Relaxed structures from a DFT study of the aqueous half-reaction [TiCl3(OH)(H2O)2] + H⁺ + e⁻ ⇌ [TiCl3(H2O)3]

They can include metastable forms and fragments. Learned potentials proposed many of the starting structures.

A dissolved species (3 Cl, 6 H, 3 O and 1 Ti atoms, doublet), relaxed in B3LYP-D4 in a continuum of water:
13
pbc="F F F"
Ti -0.131 0.025 -0.596
Cl -0.806 0.023 -2.815
Cl -1.259 2.046 0.089
Cl 1.184 -1.997 -0.658
O 1.613 1.155 -0.961
O 0.511 0.03 1.496
O -1.793 -1.098 0.065
H 1.684 2.088 -0.701
H 0.752 -0.82 1.903
H -2.508 -0.7 0.587
H 2.503 0.77 -0.899
H -0.042 0.502 2.14
H -1.707 -2.022 0.352

A dissolved species (3 Cl, 4 H, 2 O and 1 Ti atoms, doublet), relaxed in B3LYP-D4 in a continuum of water:
10
pbc="F F F"
Ti 0.013 0.002 0.018
Cl -0.288 -2.307 0.063
Cl -1.006 1.266 -1.592
Cl 1.37 0.97 1.641
O -1.622 0.17 1.349
O 1.741 -0.308 -1.158
H 1.737 -0.903 -1.926
H -1.861 1.014 1.768
H 2.367 0.408 -1.358
H -2.451 -0.313 1.196

A dissolved species (3 Cl, 6 H, 3 O and 1 Ti atoms, doublet), relaxed in B3LYP-D4 in a continuum of water:
13
pbc="F F F"
Ti -0.615 -0.006 0.613
Cl 0.129 1.199 2.545
Cl -2.874 0.531 0.661
Cl -0.803 -2.165 1.643
O -0.706 -0.984 -1.274
O -0.149 1.769 -0.516
O 1.521 -0.401 0.306
H -0.565 -1.941 -1.36
H -0.359 -0.57 -2.082
H 0.175 1.681 -1.428
H 0.401 2.45 -0.094
H 1.758 -1.25 -0.105
H 2.089 -0.314 1.09

A dissolved species with 12 outer waters (3 Cl, 30 H, 15 O and 1 Ti atoms, doublet), relaxed in B3LYP-D4 in a continuum of water:
49
pbc="F F F"
Ti -0.611 2.074 0.949
Cl 1.335 2.753 -0.381
Cl -1.311 4.25 1.447
Cl -2.443 1.001 2.251
O 0.626 1.941 2.633
O -1.747 1.894 -0.761
O 0.007 0.045 0.522
H 0.388 1.312 3.358
H 1.616 1.894 2.518
H -1.347 1.879 -1.677
H -2.573 1.329 -0.838
H -0.666 -0.626 0.724
H 0.875 -0.296 0.93
O 2.225 -0.833 1.534
H 2.74 -1.374 0.885
H 2.007 -1.394 2.32
O -0.274 0.056 4.381
H -0.443 0.289 5.307
H -1.145 0.1 3.936
O -2.966 -0.224 -3.801
H -2.375 -1.02 -3.754
H -3.536 -0.357 -4.574
O 3.241 1.608 2.158
H 3.023 0.673 1.916
H 3.282 2.073 1.306
O -0.846 1.55 -3.252
H -1.633 1.075 -3.595
H -0.242 0.818 -2.984
O 0.592 -0.566 -2.19
H 0.345 -0.368 -1.262
H 1.548 -0.345 -2.235
O 1.409 -2.072 3.809
H 0.746 -1.389 4.063
H 0.899 -2.887 3.684
O -1.134 -2.221 -3.52
H -1.401 -2.944 -2.932
H -0.45 -1.716 -3.018
O 3.152 0.453 -1.807
H 2.721 1.193 -1.331
H 3.702 0.865 -2.49
O -3.841 0.341 -1.233
H -3.682 -0.462 -0.688
H -3.617 0.083 -2.158
O 3.701 -1.917 -0.473
H 3.264 -2.619 -0.978
H 3.573 -1.101 -1.009
O -3.277 -1.667 0.626
H -2.983 -0.972 1.249
H -2.476 -2.179 0.435

A dissolved species with 12 outer waters (3 Cl, 30 H, 15 O and 1 Ti atoms, doublet), relaxed in B3LYP-D4 in a continuum of water:
49
pbc="F F F"
Ti -0.128 1.551 1.192
Cl 1.995 2.625 1.628
Cl -1.388 3.003 2.557
Cl -2.199 0.268 0.536
O 0.208 0.161 2.748
O -0.336 2.676 -0.562
O 0.944 0.177 0.032
H -0.482 -0.535 2.907
H 1.066 -0.329 2.701
H 0.455 3.086 -1.001
H -0.839 2.235 -1.297
H 0.497 -0.65 -0.282
H 1.492 0.506 -0.743
O 0.369 -3.188 1.6
H 1.16 -2.653 1.828
H -0.368 -2.71 2.053
O -1.682 1.301 -2.465
H -1.05 0.614 -2.794
H -2.217 0.847 -1.787
O 0.251 -5.145 3.568
H -0.02 -5.995 3.189
H 0.35 -4.536 2.796
O -2.143 3.6 -3.884
H -2.061 2.734 -3.42
H -2.631 3.409 -4.699
O -1.759 -3.794 4.88
H -1.445 -3.553 5.766
H -1.035 -4.344 4.488
O 1.673 3.612 -2.076
H 1.248 3.998 -2.889
H 2.335 4.253 -1.777
O 0.146 -0.62 -3.178
H 0.034 -1.114 -4.004
H 0.03 -1.273 -2.455
O 0.387 4.559 -4.244
H -0.536 4.203 -4.173
H 0.741 4.182 -5.064
O -0.387 -2.042 -0.797
H -1.218 -1.631 -0.488
H -0.088 -2.597 -0.035
O 2.26 0.908 -2.135
H 2.09 1.875 -2.216
H 1.604 0.464 -2.712
O -1.572 -1.837 3.023
H -2.415 -1.656 2.578
H -1.745 -2.479 3.759
O 2.413 -1.418 2.424
H 2.973 -1.669 3.176
H 3.025 -1.078 1.75
